Calculated properties

We ran r2SCAN on B2 RuHf (+1.5% uniaxial deformation along [111]) and found that its density of states within about 0.2 eV of the Fermi level is 0.182 states/eV per atom, its mean Fermi velocity is 7.680 10⁵ m/s, its energy relative to the unstrained cell is 2.524 meV/atom and its uniaxial stress, positive in tension is 3.298 GPa. When MoTi₂SeTe₅ in Cm, #8 is calculated with HSE06, the density of states within about 0.2 eV of the Fermi level is 0.530 states/eV per atom. When CaPb3 in Pm-3m is calculated with r2SCAN (remark: doubtful), the density of states within about 0.2 eV of the Fermi level is 0.480 states/eV per atom and the mean Fermi velocity is 4.920 10⁵ m/s. When SnAu₅ in R32, #155 (biaxially strained by -4.5% in the (112̄0) plane, cell otherwise fixed) is calculated with OFR2, the density of states within about 0.2 eV of the Fermi level is 0.268 states/eV per atom. We ran PBEsol on silicon(IV) selenide (SiSe₂) in Fd3̄m, #227 and found that its density of states within about 0.2 eV of the Fermi level is 0.911 states/eV per atom. When Pd3Sn4 in R-3m is calculated with HSE06, the density of states within about 0.2 eV of the Fermi level is 0.284 states/eV per atom. When AlCo₄Ti₅ in P4/mmm, #123 is calculated with mBEEF (remark: doubtful), the density of states within about 0.2 eV of the Fermi level is 0.655 states/eV per atom and the spin polarisation near the Fermi level is 34.04 %. When Ti4PtGa in I422 (on the lattice of Zr4PtGa) is calculated with r2SCAN, the density of states within about 0.2 eV of the Fermi level is 1.765 states/eV per atom.